According to HSE06 fit to orders, TlPdF6 in P21/c (transition: Néel) has a mean-field Néel temperature T_N from HSE06 energy mapping of 17 K, a Curie–Weiss temperature Θ_CW from a spin-model fit to HSE06 energies of magnetic orders of -13 K, a magnon band width W_mag (HSE06 fit to spin configurations) of 10 meV and a HSE06 magnon velocity v_m by the energy-mapping method of 5.9 km s⁻¹.